Calculated properties

1. amorphous Ga2Hf2O7 on InGaAs2: dielectric-dependent PBE0 (remark: a learned potential made the glass; this method failed its lab check) calculated band-gap energy of the gate insulator 5.597 eV
2. Os on AlGaSb2(110): r2SCAN with HSE06 band edges (remark: this method failed a lab check: a barrier's change between two contacts on one III–V crystal; this method failed a lab check: a barrier's change between two nitrides or other such compounds on Si or Ge) n-type Schottky barrier height 0.15 eV, p-type Schottky barrier height 0.69 eV